Simulation summary

ωB97M-V/SMD//B3LYP-D4 predicts that water-induced Ga–As bond scission in aqueous Ga(OH)2(H2O)-AsH2 (a molecular model of GaAs) (4 extra explicit H2O, pure water, hydrolysis reaction) (remark: this method missed its lab check; includes the metal's uptake of water; the metal may hold too few waters) has a Gibbs energy of the intermediate relative to the separated reactants (with the bond whole and no new group other than water on the metal, 25 °C) of 16.2 kJ/mol. ωB97M-V/SMD//B3LYP-D4 gives the reaction of the F⁻ ion with SiH(SiH3)2-H (a cluster model of Si) in water that breaks the Si-H bond (no extra explicit H2O, [etchant] = 1 M, associative mechanism) (remark: this method missed its lab check; with so few waters the separated reactants lie too high, so the etchant seems too reactive) a Gibbs energy of the intermediate relative to the separated reactants (adduct, 25 °C) of -26.7 kJ/mol and a Gibbs energy of the product complex relative to the separated reactants (25 °C) of 62.2 kJ/mol.